First-principles data

[r2SCAN] FeCo4Ni7 in P-1, (001) surface: ΔE_ads(H2O) at the r²SCAN level = -0.53 eV